DFT results

Formula, Symmetry, System, Method, Density of states within about 0.4 eV of the Fermi energy [states/eV per atom]
MnP-type nickel monosilicide, -, "neutral Si antisite on the Ni site (Si_Ni), 32 atoms per supercell", r²SCAN, 0.325
Ag3Zn7, "P3m1, No. 156", -, GGA-PBE, 0.249